## monoclinic Sc<sub>2</sub>GaAl<sub>5</sub>N<sub>8</sub> (Cm), neutral V<sub>Al</sub> (site 4 of 4), 64-atom supercell, elemental reference states
LDA results
remark: doubtful: it includes the strain energy of another functional's geometry
formation energy: 9.70 eV

## hexagonal MoN (P6<sub>3</sub>/mmc), neutral V<sub>Mo</sub> (site 1 of 2), in the nitrogen-rich limit, using a cell of 32 atoms
r2SCAN results
formation energy: 0.12 eV